Computed values

formula	case	theory	remark	adsorption energy of the intact molecule, negative when bound [eV]
amorphous Si3N4 with 4.3 NH2 and 4.3 NH per nm²	methoxo(methyl)bis(methylcyclopentadienyl)hafnium adsorbed on a full inhibitor layer of acetylacetone (enol) (bound by Hacac + NH2* → C5H7O2* + NH3; 3.4 per nm²), 1.16 nm² cell	ωB97M-V//r²SCAN+rVV10	not checked against measurements; one patch of a glass that a learned potential made; the slab has a lower form	-0.92
methyl-functionalized amorphous SiO$_2$ representing SiOCH (Si-CH$_3$ density 2.8 nm⁻², OH density 1.4 nm⁻²) after the surface reaction O-H* + WF$_6$ → O-WF$_5$* + HF	H2 adsorbed, simulation cell cross-section 1.45 nm²	optB88-vdW//r²SCAN+rVV10	not checked against measurements; one patch of a glass that a learned potential made; the slab may have a lower form	-0.14
clean (0001) facet of Ru	(cyclopentadienyl)tris(dimethylamido)hafnium adsorbed on a full inhibitor layer of aniline (bound by aniline → C6H6N* + ½ H2; 1.9 per nm²), less one molecule per cell,, simulation cell cross-section 1.57 nm²	r²SCAN+rVV10	not checked against measurements	-2.56